At the PBEsol level, Ni5 Pd3 in P2/m (+0.75% shear strain between [100] and [010]) shows a total magnetic moment per atom of 0.56 μ_B/atom.
At the SevenNet-0 (machine-learned potential) level, Fe3 O6 Te1 in R3 (+0.75% uniaxial strain along [0001]) shows an E$_{strain}$ of 0.205 meV per atom and a uniaxial stress (+ tensile, − compressive) of 0.753 GPa.
According to LDA, As1 Ca2 Cl1 in P3m1 has a bulk modulus B of 40 GPa.
At the PW91 level, Au1 S2 Sb1 in P3m1 (at 0.5 GPa) shows an atomic volume of 26.5 A^3/atom.